{"formula": "TiMnPt2", "sg": "#139", "xc": "PBEsol+SOC", "net moment [μB per atom]": 0.86}
{"formula": "MoCo3", "sg": "Pm-3m", "xc": "DFT (r2SCAN)", "net moment [μB per atom]": 0.30}
{"formula": "CoPdNi2", "sg": "#123", "xc": "r2SCAN+rVV10", "net moment [μB per atom]": 0.98}
{"formula": "VHf2S3Se3", "sg": "#156", "case": "on the lattice of VPt2S3Se3", "xc": "optB88-vdW", "net moment [μB per atom]": 0.12}
{"formula": "Hf5VPd4", "sg": "#65", "xc": "DFT (PBEsol)", "net moment [μB per atom]": 0.12}
{"formula": "Hf2ZrTa3Fe6", "sg": "#65", "xc": "DFT (PBEsol)", "net moment [μB per atom]": 0.23}
{"formula": "FeCo2AlC", "sg": "#123", "case": "-1% biaxial strain in the (100) plane", "xc": "DFT (PBEsol)", "net moment [μB per atom]": 0.18}
{"formula": "Fe7Ga", "sg": "#139", "xc": "AM05", "net moment [μB per atom]": 2.06}
{"formula": "Ni8Sn", "sg": "#139", "case": "+1.5% biaxial strain in the (001) plane", "xc": "HSE03", "remark": "doubtful: it relaxed to a cell whose proportions differ from the given one's by over 8%", "net moment [μB per atom]": 0.60}
{"formula": "MgZrFe4", "sg": "#216", "xc": "DFT (PBEsol)", "net moment [μB per atom]": 0.92}
{"formula": "PdCo8", "sg": "#139", "case": "+3% biaxial strain in the (001) plane, other dimensions held", "xc": "r2SCAN+rVV10", "net moment [μB per atom]": 1.73}
{"formula": "CaFe2I6", "sg": "#12", "xc": "rVV10", "net moment [μB per atom]": 0.89}